First-principles data

Q: What does DFT-r2SCAN give for VCo<sub>3</sub>Al<sub>2</sub> [P4/mmm] (in the VCo<sub>3</sub>Ga<sub>2</sub> lattice)?
A: The density of states within about 0.2 eV of the Fermi level is 0.583 states/eV per atom.

Task: estimate the HSE03+SOC result for Au<sub>2</sub>AgZn [Cmmm].
Answer: density of states within about 0.2 eV of the Fermi level 0.224 states/eV per atom and mean Fermi velocity 11.37 10⁵ m/s

Q: What does optPBE-vdW give for W3Ru [Immm] (on the lattice of V3Ru)?
A: The density of states within about 0.2 eV of the Fermi level is 0.735 states/eV per atom and the mean Fermi velocity is 5.094 10⁵ m/s.

Q: What does TM give for RuRh<sub>3</sub> [Pmmm]?
A: The density of states within about 0.2 eV of the Fermi level is 1.131 states/eV per atom and the mean Fermi velocity is 4.541 10⁵ m/s.

Q: What does r2SCAN+SOC give for SrAg2PbS4 [I-42m] (+0.75% uniaxial strain along [100])?
A: The density of states within about 0.2 eV of the Fermi level is 0.557 states/eV per atom.

Q: What does DFT-HSE06 give for YAuNi [Imma]?
A: The density of states within about 0.2 eV of the Fermi level is 0.463 states/eV per atom.

Task: estimate the DFT-PBEsol result for LaNiZnGe [R3m].
Answer: density of states within about 0.2 eV of the Fermi level 0.683 states/eV per atom, mean Fermi velocity 3.623 10⁵ m/s, shear modulus (Hill average) 33.76 GPa, Young's modulus (Hill average) 89.83 GPa, elastic constant C11 159.2 GPa and elastic constant C12 83.03 GPa

Q: What does WC give for YNiZn<sub>4</sub> [P-6m2]?
A: The density of states within about 0.2 eV of the Fermi level is 0.558 states/eV per atom.

Q: What does DFT-HSE06 give for Ag<sub>3</sub>Cu [P6<sub>3</sub>/mmc]?
A: The density of states within about 0.2 eV of the Fermi level is 0.256 states/eV per atom.

Q: What does DFT-r2SCAN give for VNbC2 [R-3m]?
A: The density of states within about 0.2 eV of the Fermi level is 0.426 states/eV per atom, the mean Fermi velocity is 4.901 10⁵ m/s, the Drude plasma energy (mean over directions) is 5.382 eV, the Drude plasma energy (in the basal plane) is 5.590 eV, the Drude plasma energy (along c) is 4.940 eV and the resistivity times mean free path, ρλ (mean over directions) is 9.317 10⁻¹⁶ Ω m².

Q: What does DFT (LDA) give for L12 AuCu<sub>3</sub>?
A: The density of states within about 0.2 eV of the Fermi level is 0.247 states/eV per atom and the mean Fermi velocity is 8.702 10⁵ m/s.

Q: What does DFT-PBEsol give for α-hafnium (+1% (10-10) biaxial strain)?
A: The density of states within about 0.2 eV of the Fermi level is 0.834 states/eV per atom, the mean Fermi velocity is 3.803 10⁵ m/s, the Drude plasma energy (mean over directions) is 4.157 eV, the resistivity times mean free path, ρλ (mean over directions) is 13.86 10⁻¹⁶ Ω m², the energy relative to the unstrained cell is 3.172 meV/atom and the mean in-plane stress, positive in tension is 2.198 GPa.

Q: What does DFT-HSE06 give for W<sub>3</sub>Ag [Pm-3m]?
A: The density of states within about 0.2 eV of the Fermi level is 0.423 states/eV per atom and the mean Fermi velocity is 7.809 10⁵ m/s.

Q: What does DFT-HSE06 give for MoSi2-type Ti<sub>2</sub>Pd [I4/mmm] (+1.5% equibiaxial strain in (110), other strain components zero)?
A: The density of states within about 0.2 eV of the Fermi level is 0.492 states/eV per atom, the mean Fermi velocity is 5.449 10⁵ m/s, the energy relative to the unstrained cell is 7.758 meV/atom and the mean in-plane stress, positive in tension is 4.922 GPa.

Q: What does DFT-PBEsol give for Ba2SrGa2 [P-3m1]?
A: The density of states within about 0.2 eV of the Fermi level is 0.767 states/eV per atom, the shear modulus (Hill average) is 8.87 GPa, the Young's modulus (Hill average) is 23.02 GPa, the elastic constant C11 is 31.15 GPa, the elastic constant C12 is 18.83 GPa and the elastic constant C13 is 9.87 GPa.

Q: What does OFR2 give for TiNbSi2 [Immm]?
A: The density of states within about 0.2 eV of the Fermi level is 0.456 states/eV per atom and the mean Fermi velocity is 5.555 10⁵ m/s.

Task: estimate the DFT-HSE06 result for L12 TiRh<sub>3</sub> (+3% [111] uniaxial strain).
Answer: density of states within about 0.2 eV of the Fermi level 0.610 states/eV per atom, mean Fermi velocity 5.496 10⁵ m/s, energy relative to the unstrained cell 16.37 meV/atom and uniaxial stress, positive in tension 12.48 GPa

Task: estimate the BEEF-vdW result for 2H-niobium disulphide (+2.4% (0001) biaxial strain).
Answer: density of states within about 0.2 eV of the Fermi level 1.041 states/eV per atom, energy relative to the unstrained cell 15.24 meV/atom and mean in-plane stress, positive in tension 4.754 GPa

Q: What does r2SCAN+SOC give for Mo5Ir [Cmmm]?
A: The density of states within about 0.2 eV of the Fermi level is 1.038 states/eV per atom.

Task: estimate the HISS+SOC result for Cu<sub>3</sub>PtGa<sub>4</sub> [P4/mmm] (remark: doubtful).
Answer: density of states within about 0.2 eV of the Fermi level 0.235 states/eV per atom

Q: What does r2SCAN+D3(BJ)-ATM give for ScAuIn5 [P4/mmm]?
A: The density of states within about 0.2 eV of the Fermi level is 0.433 states/eV per atom.

Task: estimate the PBEsol+SOC result for TaV3In2C2 [P3m1].
Answer: density of states within about 0.2 eV of the Fermi level 0.661 states/eV per atom

Q: What does DFT-HSE06 give for VNi<sub>2</sub>Al [Fm-3m]?
A: The density of states within about 0.2 eV of the Fermi level is 0.403 states/eV per atom and the mean Fermi velocity is 5.530 10⁵ m/s.

Q: What does HSE03 give for InAl<sub>2</sub>NSb<sub>2</sub> [Cm] (in the InGa<sub>2</sub>NSb<sub>2</sub> lattice)?
A: The density of states within about 0.2 eV of the Fermi level is 0.114 states/eV per atom.

Q: What does DFT-r2SCAN give for Sc3S [Cmcm]?
A: The density of states within about 0.2 eV of the Fermi level is 0.879 states/eV per atom, the shear modulus (Hill average) is 46.28 GPa, the Young's modulus (Hill average) is 115.2 GPa, the Poisson's ratio (Hill average) is 0.244, the longitudinal speed of sound in a polycrystal is 6.295 km/s and the transverse speed of sound in a polycrystal is 3.663 km/s.

Task: estimate the DFT-PBEsol result for Sn<sub>3</sub>Ge<sub>2</sub>Si<sub>3</sub> [P3m1] (under 1.5 GPa).
Answer: density of states within about 0.2 eV of the Fermi level 0.189 states/eV per atom

Q: What does DFT-r2SCAN give for W6PtAg [Pm-3] (on the lattice of Nb6PtAg)?
A: The density of states within about 0.2 eV of the Fermi level is 0.950 states/eV per atom.

Q: What does rVV10 give for TaWS3Se [P3m1]?
A: The density of states within about 0.2 eV of the Fermi level is 0.447 states/eV per atom.

Task: estimate the optB86b-vdW result for Ni<sub>4</sub>GaGe<sub>3</sub> [Im-3m].
Answer: density of states within about 0.2 eV of the Fermi level 0.446 states/eV per atom

Q: What does DFT-HSE06 give for CaRuZn<sub>2</sub> [P4/mmm]?
A: The density of states within about 0.2 eV of the Fermi level is 0.336 states/eV per atom, the mean Fermi velocity is 3.847 10⁵ m/s, the shear modulus (Hill average) is 45.91 GPa, the Young's modulus (Hill average) is 116.3 GPa, the elastic constant C11 is 132.3 GPa and the elastic constant C12 is 85.05 GPa.

Task: estimate the vdW-DF3-opt2 result for Hf<sub>2</sub>PdGa [Fm-3m].
Answer: density of states within about 0.2 eV of the Fermi level 1.236 states/eV per atom

Q: What does DFT (LDA) give for ZnAg [P4/nmm]?
A: The density of states within about 0.2 eV of the Fermi level is 0.229 states/eV per atom.